Compound	System	Functional	Remark	Shortest bond length Y-O [Å]	Longest bond length Y-O [Å]	Bond length Y-S (to the adsorbate) [Å]
Y2O3(111) (bixbyite, clean surface)	surface Y atom (bonded to 5 O, and to S of the adsorbate; 0.9 Å below the adsorbate-free surface's top heavy atom; one of 3 alike) beside reacted EtSH (split into C2H5S (on Y) and H (on O)), adsorbed at an areal density of 0.52/nm²	r2SCAN+rVV10	other products may be lower	2.18	2.37	2.92